bare buckled-dimer Ge(100)-p(2×2) + F (1.6 nm⁻²), recoil ejection of F from the surface, kick along the outward normal to the F atom, which has 1 F-Ge bond to the surface and is outermost, 1.28 nm² cell at 0 K
functional: DFT-r2SCAN
pre-recoil F–Ge bond distance between the kicked species and the surface: 1.78 Å
net Bader charge of the kicked fluorine atom prior to recoil: -0.68 e